Simulation summary

According to r2SCAN molecular dynamics, the recoil ejection of F from the surface of surface-fluorinated monoclinic ZrO2(-111) (F areal density 18.0 nm⁻²) (single trajectory, F bonded to 2 Zr atoms of the slab and 0.86 Å lower than the highest atom, given 8.146 eV of kinetic energy along the outward normal, 1.33 nm² supercell, T = 0 K) has a restoring force F acting on the recoiling F atom at 65.6 fs of 0.23 eV/Å.